r²SCAN+U shifted to the HSE06 gap gives KMn(SO4)2 (P-1) an onset of direct absorption at 1 per μm of 3.01 eV, a computed onset above band gap of 0.19 eV, an onset of direct absorption at 10 per μm of 3.92 eV, a direct absorption at 589 nm of 0.00 per μm and an efficiency of an ideal solar cell 0.5 μm thick by direct absorption of 4.1 %.

r²SCAN+U shifted to the HSE06 gap predicts that V4O5F7 (No. 4) has an onset of direct absorption at 1 per μm of 2.88 eV, a computed onset above band gap of 0.03 eV, an onset of direct absorption at 10 per μm of 3.05 eV, a direct absorption at 589 nm of 0.00 per μm and an efficiency of an ideal solar cell 0.5 μm thick by direct absorption of 5.9 %.

r²SCAN shifted to the HSE06 gap gives KNaY2F8 (Pmmm) an onset of direct absorption at 1 per μm of 9.60 eV, a computed onset above band gap of 0.65 eV, an onset of direct absorption at 10 per μm of 10.07 eV, a direct absorption at 589 nm of 0.00 per μm and an efficiency of an ideal solar cell 0.5 μm thick by direct absorption of 0.0 %.

r²SCAN shifted to the HSE06 gap predicts that Dy2Zn(SO4)2(TeO3)2 (No. 2) (remark: 4f levels left out) has an onset of direct absorption at 1 per μm of 5.96 eV, a computed onset above band gap of 0.13 eV, an onset of direct absorption at 10 per μm of 5.98 eV, a direct absorption at 589 nm of 0.00 per μm and an efficiency of an ideal solar cell 0.5 μm thick by direct absorption of 0.0 %.

r²SCAN+U+rVV10 shifted to the HSE06 gap gives CsMnICl2 (No. 166) an onset of direct absorption at 1 per μm of 4.06 eV, a computed onset above band gap of 0.00 eV, an onset of direct absorption at 10 per μm of 4.24 eV, a direct absorption at 589 nm of 0.00 per μm and an efficiency of an ideal solar cell 0.5 μm thick by direct absorption of 0.0 %.

r²SCAN shifted to the HSE06 gap predicts that ordered Ga0.5Al1.5O3 (No. 2) has an onset of direct absorption at 1 per μm of 5.99 eV, a computed onset above band gap of 0.23 eV, an onset of direct absorption at 10 per μm of 6.88 eV, a direct absorption at 589 nm of 0.00 per μm and an efficiency of an ideal solar cell 0.5 μm thick by direct absorption of 0.0 %.

r²SCAN shifted to the HSE06 gap predicts that Cs2Rb2P2O7 (C2/m) has an onset of direct absorption at 1 per μm of 7.52 eV, a computed onset above band gap of 1.20 eV, an onset of direct absorption at 10 per μm of 7.99 eV, a direct absorption at 589 nm of 0.00 per μm and an efficiency of an ideal solar cell 0.5 μm thick by direct absorption of 0.0 %.

r²SCAN shifted to the HSE06 gap predicts that Bi3(Se2O5)(SeO3)3F (P21) has an onset of direct absorption at 1 per μm of 4.99 eV, a computed onset above band gap of 0.10 eV, an onset of direct absorption at 10 per μm of 5.16 eV, a direct absorption at 589 nm of 0.00 per μm and an efficiency of an ideal solar cell 0.5 μm thick by direct absorption of 0.0 %.

r²SCAN shifted to the HSE06 gap predicts that PbBrF (P4/nmm) has an onset of direct absorption at 1 per μm of 4.58 eV, a computed onset above band gap of 1.06 eV, an onset of direct absorption at 10 per μm of 4.72 eV, a direct absorption at 589 nm of 0.00 per μm and an efficiency of an ideal solar cell 0.5 μm thick by direct absorption of 0.0 %.

r²SCAN+rVV10 shifted to the HSE06 gap gives C18H13NO4 (No. 2) an onset of direct absorption at 1 per μm of 3.69 eV, a computed onset above band gap of 0.04 eV, an onset of direct absorption at 10 per μm of 4.62 eV, a direct absorption at 589 nm of 0.00 per μm and an efficiency of an ideal solar cell 0.5 μm thick by direct absorption of 0.6 %.

r²SCAN+U shifted to the HSE06 gap predicts that CoCO3 (No. 62) has an onset of direct absorption at 1 per μm of 4.83 eV, a computed onset above band gap of 0.08 eV, an onset of direct absorption at 10 per μm of 4.99 eV, a direct absorption at 589 nm of 0.00 per μm and an efficiency of an ideal solar cell 0.5 μm thick by direct absorption of 0.0 %.

r²SCAN shifted to the HSE06 gap predicts that KBa2AcO4 (No. 10) has an onset of direct absorption at 1 per μm of 3.59 eV, a computed onset above band gap of 0.43 eV, an onset of direct absorption at 10 per μm of 4.87 eV, a direct absorption at 589 nm of 0.00 per μm and an efficiency of an ideal solar cell 0.5 μm thick by direct absorption of 1.1 %.

r²SCAN shifted to the HSE06 gap predicts that Na4(AsO4)(OH) (No. 62) has an onset of direct absorption at 1 per μm of 5.58 eV, a computed onset above band gap of 0.09 eV, an onset of direct absorption at 10 per μm of 6.54 eV, a direct absorption at 589 nm of 0.00 per μm and an efficiency of an ideal solar cell 0.5 μm thick by direct absorption of 0.0 %.

r²SCAN shifted to the HSE06 gap predicts that Li2Cu5Si4O14 (No. 2) has an onset of direct absorption at 1 per μm of 4.12 eV, a computed onset above band gap of 0.04 eV, an onset of direct absorption at 10 per μm of 4.31 eV, a direct absorption at 589 nm of 0.00 per μm and an efficiency of an ideal solar cell 0.5 μm thick by direct absorption of 0.0 %.

r²SCAN shifted to the HSE06 gap gives Tm2S3 (No. 167) (remark: 4f levels left out) an onset of direct absorption at 1 per μm of 3.79 eV, a computed onset above band gap of 0.31 eV, an onset of direct absorption at 10 per μm of 3.92 eV, a direct absorption at 589 nm of 0.00 per μm and an efficiency of an ideal solar cell 0.5 μm thick by direct absorption of 0.2 %.

r²SCAN shifted to the HSE06 gap gives NaLi2Sc3S6 (No. 12) an onset of direct absorption at 1 per μm of 3.48 eV, a computed onset above band gap of 0.86 eV, an onset of direct absorption at 10 per μm of 3.58 eV, a direct absorption at 589 nm of 0.00 per μm and an efficiency of an ideal solar cell 0.5 μm thick by direct absorption of 1.1 %.

r²SCAN shifted to the HSE06 gap+SOC predicts that 6H-CdI2 (No. 156) has an onset of direct absorption at 1 per μm of 3.40 eV, a computed onset above band gap of 0.49 eV, an onset of direct absorption at 10 per μm of 3.87 eV, a direct absorption at 589 nm of 0.00 per μm and an efficiency of an ideal solar cell 0.5 μm thick by direct absorption of 1.7 %.

r²SCAN+U shifted to the HSE06 gap gives Na2YMnO4 (No. 15) an onset of direct absorption at 1 per μm of 3.91 eV, a computed onset above band gap of 0.07 eV, an onset of direct absorption at 10 per μm of 4.09 eV, a direct absorption at 589 nm of 0.00 per μm and an efficiency of an ideal solar cell 0.5 μm thick by direct absorption of 0.1 %.

r²SCAN+U+rVV10 shifted to the HSE06 gap predicts that RbCo2SbCl8 (R-3) has an onset of direct absorption at 1 per μm of 3.81 eV, a computed onset above band gap of 0.03 eV, an onset of direct absorption at 10 per μm of 3.82 eV, a direct absorption at 589 nm of 0.00 per μm and an efficiency of an ideal solar cell 0.5 μm thick by direct absorption of 0.2 %.

r²SCAN shifted to the HSE06 gap+SOC gives Rb2TlSbF6 (No. 146) an onset of direct absorption at 1 per μm of 5.06 eV, a computed onset above band gap of 0.27 eV, an onset of direct absorption at 10 per μm of 5.21 eV, a direct absorption at 589 nm of 0.00 per μm and an efficiency of an ideal solar cell 0.5 μm thick by direct absorption of 0.0 %.

r²SCAN+U shifted to the HSE06 gap gives BaTm2NiO5 (No. 62) (remark: 4f levels left out) an onset of direct absorption at 1 per μm of 4.06 eV, a computed onset above band gap of 0.66 eV, an onset of direct absorption at 10 per μm of 4.98 eV, a direct absorption at 589 nm of 0.00 per μm and an efficiency of an ideal solar cell 0.5 μm thick by direct absorption of 0.2 %.

r²SCAN shifted to the HSE06 gap predicts that Pb2ZrTiO6 (P4mm) has an onset of direct absorption at 1 per μm of 3.96 eV, a computed onset above band gap of 0.49 eV, an onset of direct absorption at 10 per μm of 4.45 eV, a direct absorption at 589 nm of 0.00 per μm and an efficiency of an ideal solar cell 0.5 μm thick by direct absorption of 0.0 %.

r²SCAN shifted to the HSE06 gap gives Ag2Mo3Te3O16 (No. 5) an onset of direct absorption at 1 per μm of 3.47 eV, a computed onset above band gap of 0.17 eV, an onset of direct absorption at 10 per μm of 3.65 eV, a direct absorption at 589 nm of 0.00 per μm and an efficiency of an ideal solar cell 0.5 μm thick by direct absorption of 1.4 %.

r²SCAN+rVV10 shifted to the HSE06 gap gives NaCaInBr6 (No. 163) an onset of direct absorption at 1 per μm of 3.83 eV, a computed onset above band gap of 0.06 eV, an onset of direct absorption at 10 per μm of 4.15 eV, a direct absorption at 589 nm of 0.00 per μm and an efficiency of an ideal solar cell 0.5 μm thick by direct absorption of 0.2 %.